Calculated properties

[LAK on r2SCAN geometries] InGaZnO4 (amorphous, low density, 5.24 g/cm³), O atom (bonded to 1 In and 2 Zn; 3.09 Å from the defect) at an O vacancy holding one H (charge -1; as H on metal; the missing O was bonded to 2 Ga and 1 Zn; nearest metals Ga at 1.8 Å, Zn at 2.0 Å, Ga at 2.8 Å, Zn at 3.1 Å and Zn at 3.6 Å) (remark: such values missed their lab check; a learned potential made the glass; it may ionize in a larger cell; metals trap two of the electrons, and in HSE06 such forms are almost never as stable as charge +1): quadrupole coupling C_Q of ¹⁷O = 3.52 MHz